alpha-quartz SiO2, interstitial lithium atom adjacent to boron incorporated on the silicon sublattice, energetically preferred configuration in each charge state by HSE06 (remark: the supercell may bias an open shell's anisotropy; not checked against measurements) → lowest principal value of the elastic dipole (positive if it expands the crystal) (charge +1, Fermi level at the valence band top) -4.3 eV, middle principal value of the elastic dipole (positive if it expands the crystal) (charge +1, Fermi level at the valence band top) -2.9 eV, highest principal value of the elastic dipole (positive if it expands the crystal) (charge +1, Fermi level at the valence band top) 7.5 eV
Hf1 O4 Si1 (space group I4_1/amd, no. 141), interstitial cobalt atom, minimum-energy geometry along the jump path by DD-r2SCAN (remark: a rival form or path lies close; the supercell may bias an open shell's anisotropy; not checked against measurements) → lowest principal value of the elastic dipole (positive if it expands the crystal) (charge 0) 5.7 eV, middle principal value of the elastic dipole (positive if it expands the crystal) (charge 0) 9.8 eV, highest principal value of the elastic dipole (positive if it expands the crystal) (charge 0) 16.9 eV